CsIO3 in Pmn2_1, temp. 300 K by DFT-r2SCAN -> phonon thermal conductivity (κph) 0.90 W/(m·K), phonon thermal conductivity of the isotopically pure crystal 0.90 W/(m·K), κL at 100 nm grain size 0.80 W/(m·K), lattice component of thermal diffusivity 0.54 mm²/s, volumetric heat capacity at constant volume 1.66 MJ/(m³ K), heat-capacity-weighted anharmonic phonon linewidth as a percentage of frequency 6.0